Simulation summary

PBEsol with a finer k-mesh on r²SCAN+rVV10 geometries gives a shorted capacitor of tetragonal (P4mm) BaTiO3 (001) between Fe(001) electrodes (17 cation planes thick, ending in BaO, bcc Fe strained to fit the film, abrupt single-domain model) (remark: the same calculation in HSE06 missed its lab check; sensitive to the k-mesh; carriers spilled into the film in r2SCAN+rVV10, so barriers and fields reflect a pinned band edge, not the interface) an electron barrier (interface that the polarization points away from) of -0.15 eV, an electron barrier (interface that the polarization points toward) of -0.22 eV, a hole barrier (interface that the polarization points away from) of 1.95 eV and a hole barrier (interface that the polarization points toward) of 2.03 eV.